First-principles data

According to r2SCAN, neutral interstitial C (C_i) in cubic TaTi3C4 (Pm-3m) (32 atoms/cell) has a largest atomic shift in the host crystal of 0.451 Å.

At the r2SCAN level, neutral Li at an interstitial site (Li_i) in perovskite cesium calcium hydride (40 atoms/cell) shows a largest atomic shift in the host crystal of 0.383 Å.

At the r2SCAN level, a neutral Sr interstitial in SrMg5P4 (P-3m1) (40-atom cell) shows a largest atomic shift in the host crystal of 0.775 Å.

At the r2SCAN level, neutral N at an interstitial site (N_i) in monoclinic VMoPt4Si6 (Pm) (24 atoms/cell) shows a largest atomic shift in the host crystal of 0.301 Å.

According to r2SCAN, a neutral Sr interstitial in Sr2AuGa4Ge3 (P-4m2) (40-atom cell) has a largest atomic shift in the host crystal of 3.532 Å.

At the r2SCAN level, a neutral Ba interstitial in Ba4ZnAl (P4/mmm) (24-atom cell) (remark: doubtful: a label or description may not fit the structure that was computed) shows a largest atomic shift in the host crystal of 3.088 Å.

At the r2SCAN level, neutral Li at an interstitial site (Li_i) in tetragonal Ba3InSe4Cl (I4/mcm) (36 atoms/cell) shows a largest atomic shift in the host crystal of 0.623 Å.

At the r2SCAN level, a neutral vacant Zn site (Va_Zn) in rhombohedral Mg4Zn3 (R-3) (28 atoms/cell) shows a largest atomic shift in the host crystal of 0.231 Å.

At the r2SCAN level, neutral B at an interstitial site (B_i) in triclinic ScCu2Zn10 (P-1) (26 atoms/cell) shows a largest atomic shift in the host crystal of 0.723 Å.

At the r2SCAN level, neutral Ar at an interstitial site (Ar_i) in rhombohedral In3Se2 (R-3m) (35 atoms/cell) shows a largest atomic shift in the host crystal of 2.750 Å.

At the r2SCAN level, a neutral Fe interstitial in Ba3Fe3Si2TaO14 (P321) (46-atom cell) (remark: not the ground state) shows a largest atomic shift in the host crystal of 0.758 Å.

According to r2SCAN, a neutral V interstitial in Ta3NbV2C3 (Cm) (27-atom cell) has a largest atomic shift in the host crystal of 0.216 Å.

At the r2SCAN level, a neutral Br vacancy (site 2 of 3) in Na3VBr6 (C2) (30-atom cell) shows a largest atomic shift in the host crystal of 0.343 Å.

According to r2SCAN, neutral interstitial Zn (Zn_i) in tetragonal Y2NiZn7 (P-4m2) (30 atoms/cell) has a largest atomic shift in the host crystal of 2.233 Å.

According to r2SCAN, a neutral O interstitial in Zr3TaN2 (Cmcm) (24-atom cell) has a largest atomic shift in the host crystal of 0.265 Å.

At the r2SCAN level, neutral H at an interstitial site (H_i) in monoclinic K2PdTe2 (C2/m) (35 atoms/cell) shows a largest atomic shift in the host crystal of 0.304 Å.

At the r2SCAN level, neutral H at an interstitial site (H_i) in hexagonal Rh3Zn (P6_3/mmc) (24 atoms/cell) shows a largest atomic shift in the host crystal of 0.034 Å.

At the PBEsol level, a neutral Pd interstitial in ErPd3S4 (Pm-3n) (32-atom cell) shows a largest atomic shift in the host crystal of 0.378 Å.

According to r2SCAN, neutral interstitial H (H_i) in trigonal CsGaBiH (P3m1) (36 atoms/cell) has a largest atomic shift in the host crystal of 1.213 Å.

According to r2SCAN, a neutral H interstitial in La3Y5S8 (R-3m) (32-atom cell) has a largest atomic shift in the host crystal of 0.119 Å.

At the r2SCAN level, neutral O at an interstitial site (O_i) in tetragonal MgPd14In (P4/mmm) (32 atoms/cell) shows a largest atomic shift in the host crystal of 0.184 Å.

According to r2SCAN, a neutral C interstitial in V3C (Pmmn) (32-atom cell) has a largest atomic shift in the host crystal of 0.287 Å.

According to r2SCAN, neutral B at an interstitial site (B_i) in cubic Ba2PtInO6 (Fm-3m) (30 atoms/cell) has a largest atomic shift in the host crystal of 0.572 Å.

At the r2SCAN level, a neutral F interstitial in Ca2AsI (R-3m) (28-atom cell) shows a largest atomic shift in the host crystal of 0.554 Å.